DFT results

Formula, Space group, Case, Method, Remark, Mean transverse strain [%]
Ag3Cd, P63/mmc, +1.5% uniaxial strain along [0001], PBEsol, -, -0.354
Zr3Mo4CrN8, P3m1, -1.6% uniaxial strain along [0001], PBEsol, doubtful, 0.507
CuAu-ordered GaAlN2, P-4m2, -2% uniaxial strain along [001], PBEsol, -, 0.721
Mn2Ba2Sb2O, #194, -0.5% uniaxial strain along [0001], PBE, -, 0.103